crystal  method  remark  surface energy σ [J/m2]
LiNbO3-type zinc tin trioxide(10-14) surface  r2SCAN  may be polar  1.60